First-principles data

## ScNbInC in P63mc, (10-10) surface, 14.1 Å film
DFT (PBEsol) results
calculated band gap E_g: 0.00 eV

## Si3H in P-3m1, trigonal, 2D sheet, layer count 2
WC results
calculated band gap E_g: 0.81 eV